First-principles data

Within rev-vdW-DF2, NH2 coadsorbed with EtCp on Ru(0001) (EtCp preadsorbed at 1.9 nm⁻²) (periodic surface cell of 1.59 square nanometres) is found to have a shortest interfacial N–Ru bond, adsorbate N to surface Ru of 2.10 Å and a length of the N–H bond in the adsorbed state of 1.02 Å.